DFT results

orthorhombic Sb2Se3, S on the Se site (S_Se), Wyckoff position 4c, coordinated by 3 Sb at an average distance of 2.76 Å by r2SCAN+rVV10 -> Bader charge on S for defect charge state q = +2 -0.53 e, Bader charge on S for defect charge state q = 0 -0.82 e
free-standing single layer of 1T-PtSe2 with one adsorbed sulfur atom by HSE06 (remark: such sites, shapes and spins missed their lab check) -> net Bader charge of S in the -1 charge state -0.49 e